ordered Ca0.5Sr2.5As2 (P-3m1, #164) | r2SCAN | volumetric mass density 4.012 g/cm^3 | mean nearest-neighbour distance 3.119 Å | length of lattice vector a 5.158 Å | lattice constant c 13.98 Å | mean first-shell distance ⟨R⟩ for the Sr site 3.186 Å
Nb2CrMn (Fm-3m, #225) | r2SCAN | volumetric mass density 8.437 g/cm^3 | mean nearest-neighbour distance 2.655 Å | length of lattice vector a 6.131 Å | average distance from the Mn site to its 8 nearest neighbors 2.655 Å
TaSi2C3 (Imm2, #44) | r2SCAN | volumetric mass density 6.557 g/cm^3 | mean nearest-neighbour distance 1.927 Å | length of lattice vector a 3.145 Å | lattice parameter b 9.705 Å | lattice constant c 4.532 Å | average distance from the Ta site to its 4 nearest neighbors 2.103 Å
Ti3VC2Si2 (P3m1, #156) | r2SCAN | volumetric mass density 4.599 g/cm^3 | mean nearest-neighbour distance 2.220 Å | length of lattice vector a 3.010 Å | lattice constant c 12.64 Å | average distance from the Si site to its 12 nearest neighbors 2.829 Å
V6RhPd (Pm-3, #200) | r2SCAN | volumetric mass density 7.915 g/cm^3 | mean nearest-neighbour distance 2.438 Å | length of lattice vector a 4.763 Å | average distance from the Rh site to its 12 nearest neighbors 2.659 Å
MgZnHg2SeTe3 (Pmm2) | HSE06 | volumetric mass density 6.247 g/cm^3 | mean nearest-neighbour distance 2.670 Å | length of lattice vector a 4.472 Å | lattice parameter b 9.030 Å | lattice constant c 6.270 Å | average distance from the Mg site to its 4 nearest neighbors 2.775 Å
PtAg2Au (P4/mmm, #123) | r2SCAN | volumetric mass density 15.10 g/cm^3 | mean nearest-neighbour distance 2.831 Å | mean interatomic distance between silver and its 12 nearest neighbouring atoms 2.870 Å | mean interatomic distance between gold and its 12 nearest neighbouring atoms 2.870 Å
CuZn6 (Fm-3m, #225) | r2SCAN | volumetric mass density 7.360 g/cm^3 | mean nearest-neighbour distance 2.629 Å | length of lattice vector a 7.437 Å | average distance from the Cu site to its 12 nearest neighbors 2.629 Å
Hf4Mo (I4/m) | PBEsol | volumetric mass density 13.38 g/cm^3 | mean nearest-neighbour distance 2.794 Å | length of lattice vector a 7.744 Å | lattice constant c 3.351 Å | average distance from the Mo site to its 8 nearest neighbors 2.794 Å
La2MnSn (R3m, #160) | r2SCAN (remark: not the ground state) | volumetric mass density 6.408 g/cm^3 | mean nearest-neighbour distance 3.028 Å | length of lattice vector a 4.828 Å | lattice constant c 17.39 Å | average distance from the Mn site to its 3 nearest neighbors 2.805 Å
LaCuGa2Al (Imm2, #44) | r2SCAN | volumetric mass density 6.402 g/cm^3 | mean nearest-neighbour distance 2.589 Å | length of lattice vector a 4.236 Å | lattice parameter b 4.258 Å | lattice constant c 10.61 Å | average distance from the Cu site to its 5 nearest neighbors 2.453 Å
MoCo2 (Cmcm) | r2SCAN | volumetric mass density 10.07 g/cm^3 | mean nearest-neighbour distance 2.524 Å | length of lattice vector a 2.595 Å | lattice parameter b 13.26 Å | lattice constant c 4.101 Å | average distance from the Co site to its 12 nearest neighbors 2.552 Å
CsLiS (R-3m) | r2SCAN | volumetric mass density 3.100 g/cm^3 | mean nearest-neighbour distance 2.667 Å | length of lattice vector a 4.465 Å | lattice constant c 32.00 Å | average distance from the Li site to its 4 nearest neighbors 2.631 Å
PtPd3 (P-6m2, #187) | r2SCAN | volumetric mass density 14.21 g/cm^3 | mean nearest-neighbour distance 2.753 Å | length of lattice vector a 2.753 Å | lattice constant c 9.156 Å | shortest interatomic distance involving Pt 2.753 Å
ScTiV2P2 (I4mm, #107) | r2SCAN | volumetric mass density 4.921 g/cm^3 | mean nearest-neighbour distance 2.536 Å | length of lattice vector a 3.570 Å | lattice constant c 13.59 Å | average distance from the Ti site to its 13 nearest neighbors 2.902 Å
In4AsP3 (Pm-3m), -1% uniaxial strain along [110] | r2SCAN | volumetric mass density 6.130 g/cm^3 | mean nearest-neighbour distance 2.766 Å | shortest center-to-vertex distance in the In coordination polyhedron 2.766 Å | longest In–neighbour distance in the first coordination sphere 2.776 Å | strain averaged over the two transverse directions 0.311 %
NaIrF6 (R-3, #148) | r2SCAN | volumetric mass density 4.739 g/cm^3 | mean nearest-neighbour distance 1.938 Å
Cs2KYNb2O8 (P3m1, #156) | r2SCAN | volumetric mass density 4.288 g/cm^3 | mean nearest-neighbour distance 2.097 Å | length of lattice vector a 6.247 Å | lattice constant c 8.107 Å | mean shortest distance from K to any other atom 2.650 Å | mean shortest distance from Cs to any other atom 3.020 Å
ordered Mg0.5Cd0.5Pt (I4/mmm, #139) | r2SCAN | volumetric mass density 13.41 g/cm^3 | mean nearest-neighbour distance 2.804 Å | length of lattice vector a 4.173 Å | lattice constant c 7.492 Å | average distance from the Cd site to its 12 nearest neighbors 2.853 Å
ScIn3 (Fm-3m, #225) | r2SCAN | volumetric mass density 6.653 g/cm^3 | mean nearest-neighbour distance 3.160 Å | length of lattice vector a 7.298 Å | average distance from the In site to its 8 nearest neighbors 3.160 Å
Rb2LaBiTeS3 (Pm, #6) | r2SCAN | volumetric mass density 4.730 g/cm^3 | mean nearest-neighbour distance 2.976 Å | length of lattice vector a 7.568 Å | lattice parameter b 4.350 Å | lattice constant c 8.339 Å | β angle of the conventional unit cell 108.3 deg
Mg2Zr2Cd (I4/mmm, #139) | r2SCAN | volumetric mass density 5.212 g/cm^3 | mean nearest-neighbour distance 3.104 Å | length of lattice vector a 3.179 Å | lattice constant c 21.66 Å | average distance from the Cd site to its 12 nearest neighbors 3.123 Å
frankdicksonite (barium difluoride), (110) plane strained biaxially by +0.8% | r2SCAN | volumetric mass density 4.876 g/cm^3 | mean nearest-neighbour distance 2.679 Å | shortest center-to-vertex distance in the Ba coordination polyhedron 2.679 Å | longest Ba–neighbour distance in the first coordination sphere 2.695 Å | out-of-plane strain ε⊥ for the (110) orientation -0.734 %; vs lab value: unstrained BaF2 (cubic, Fm-3m): density = 4.884 g/cm³ (single crystal, 293 K)
diindium pentatelluride (I4/m, #87) | r2SCAN | volumetric mass density 5.702 g/cm^3 | mean nearest-neighbour distance 2.865 Å | length of lattice vector a 8.250 Å | lattice constant c 7.425 Å | mean interatomic distance between indium and its 4 nearest neighbouring atoms 2.835 Å